DFT results

With HSE06, we obtain for an aluminum–niobium defect pair (Al_Sn–Nb_Sn) in tetragonal rutile SnO2 (charge +1, spin 1/2, about Cs symmetry, nucleus: Sn with 6 O at 2.03 to 2.25 Å, 2.25 Å from the atom with the most spin) (remark: the isotropic part lacks core polarization) a principal ¹¹⁹Sn hyperfine value (smallest in size) of 73.8 MHz, a principal ¹¹⁹Sn hyperfine value (middle in size) of 78.1 MHz and a principal ¹¹⁹Sn hyperfine value (largest in size) of 92.8 MHz.